Calculated properties

crystal, symmetry, functional, remark, bulk over shear modulus, longitudinal sound speed [km/s], transverse sound speed [km/s], mean sound speed [km/s], Debye temperature [K], minimum lattice thermal conductivity [W/(m K)]
AuInS3Sn, Cmcm, r²SCAN, -, 2.03, 3.60, 1.96, 2.19, 228, 0.51
Ta2Ni3Ga, P63/mmc, r²SCAN, "metallic, and in good metals electrons carry most of the heat", 2.31, 5.22, 2.73, 3.06, 385, 1.1
AgHfTeO6, C2/c, r²SCAN, -, 2.15, 4.32, 2.31, 2.58, 325, 0.89
La4AuAsS2, P2/m, r2SCAN+rVV10, "metallic, and in good metals electrons carry most of the heat", 2.43, 4.16, 2.14, 2.40, 237, 0.52